Q: What does DFT-r2SCAN give for La2In3Ge2 (C2/m)?
A: The states at the Fermi level per eV per atom of its element (La 5d) is 0.50, the states at the Fermi level per eV per atom of its element (La 4f) is 0.085, the states at the Fermi level per eV per atom of its element (In 5s) is 0.063, the states at the Fermi level per eV per atom of its element (In 5p) is 0.24, the states at the Fermi level per eV per atom of its element (Ge 4s) is 0.030 and the states at the Fermi level per eV per atom of its element (Ge 4p) is 0.18.

Task: estimate the r²SCAN shifted to the HSE06 gap result for sodium nickel selenide (Na2Ni3Se4) (Fmmm).
Answer: refractive index at long wavelengths 2.94, electronic permittivity 8.62, refractive index at 589 nm 3.71, birefringence at long wavelengths 0.089, birefringence at 589 nm 0.226 and onset of direct absorption at 1 per μm 1.70 eV

Q: What does r²SCAN shifted to the HSE06 gap + SOC give for Bi2Te3 (dibismuth tritelluride) (Fmm2)?
A: The calculated onset above band gap is 0.02 eV, the onset of direct absorption at 10 per μm is 1.01 eV, the direct absorption at 589 nm is 76 per μm and the efficiency of an ideal solar cell 0.5 μm thick by direct absorption is 3.5 %.

Q: What does r²SCAN shifted to the HSE06 gap + SOC give for Sr2Ca2BiSbO (I4mm)?
A: The refractive index at 589 nm (across c) is 3.28 and the refractive index at 589 nm (along c) is 3.32.

Task: estimate the DFT-r2SCAN result for nickel gallium germanide (Ni7Ga2Ge2) (P-6m2).
Answer: mean Bader charge (Ni) -0.17 e, mean Bader charge (Ga) 0.41 e and mean Bader charge (Ge) 0.18 e

Task: estimate the DFT-r2SCAN result for La3ZnGe3 (Imm2).
Answer: mean Bader basin volume (La) 25.5 Å³, mean Bader basin volume (Zn) 19.5 Å³ and mean Bader basin volume (Ge) 27.4 Å³

Q: What does DFT-r2SCAN give for scandium titanium arsenide (Sc4TiAs5) (I4/m)?
A: The colour CIELAB (L*) is 72, the colour CIELAB (a*) is -1, the colour CIELAB (b*) is 1 and the colour CIELAB (C*) is 1.

Task: estimate the DFT-r2SCAN result for intermetallic FeCu4ZnAl2 (P4/mmm).
Answer: volume 12 Å³/atom